Calculated properties

* wurtzite GaN with Yb on 8.33% of the cation sites, stress-free, one quasi-random Ga44Yb4N48 cell: PBEsol (remark: not checked against measurements) static dielectric tensor component ε<sub>11</sub> = ε<sub>22</sub> at constant strain (3 ∥ c) 10.44, static dielectric constant parallel to c at constant strain, ε<sub>∥</sub>^S 11.87